Cu4MoPt5 in P4/mmm, biaxially strained by -2% in the (001) plane / EAM (force field) / ΔE vs. the undeformed cell: 4.519 meV/atom / average in-plane stress (σxx + σyy)/2 (tensile > 0): -2.828 GPa
K4CuAgSbBi in Cm, +1% uniaxial strain along [001] / GLLB-SC / calculated direct gap Eg,dir: 2.591 eV
ZGP in R3m / PET-OMAD-S (machine-learned potential) / E_form: -0.14 eV/atom; vs observed: ZnGeP2 (I-42d): formation enthalpy -96.7 kJ/mol
TiIn3C3 in P63/mmc, on the lattice of ScIn3C3 / HISS / largest on-site spin moment: 0.832 μB
C2F6Hg2O6Se2 in P-1, at 1.5 GPa / DD-r2SCANH / calculated bandgap: 5.82 eV
BaFeLaMg2 in Imma, Imma-ordered / LAK (remark: doubtful: it includes the strain energy of another functional's geometry) / configurational energy (P4/mmm ordering taken as zero): 74.08 meV/atom
C2MgN2Se2 in P21/c, at 3 GPa / HSE06+D3 / mean atomic volume: 17.1 Å³ per atom
AlBi2FeO6 in P4/mmm / PBEsol / density of states within about 0.2 eV of the Fermi energy: 0.355 states/eV per atom / degree of spin polarisation around EF: -75.92 % / largest on-site spin moment: 1.145 μB
GaHfLiPt in F-43m / HSE06 / photon energy at which the absorption coefficient reaches 10 μm⁻¹: 2.585 eV / R at 589 nm: 39.91 % / real refractive index (589 nm): 4.431
C14H12N2O4 in P-1, +1.6% biaxial strain in the (001) plane, other dimensions held / r2SCAN+rVV10 / ΔE vs. the undeformed cell: 0.777 meV/atom / average in-plane stress (σxx + σyy)/2 (tensile > 0): 0.864 GPa
Ca4NaO12Ta3 in Im-3m / PBEsol / E_form: -2.81 eV/atom
MoNb2ReS8 in P3m1 / r2SCAN+rVV10 / density of states within about 0.4 eV of the Fermi energy: 0.358 states/eV per atom / degree of spin polarisation around EF: -11.71 % / largest on-site spin moment: 0.518 μB